MgTiF$_6$ (space group No. 225) / LDA+U (remark: doubtful) / hole effective mass m$_h$* harmonically averaged over directions 2.975 mₑ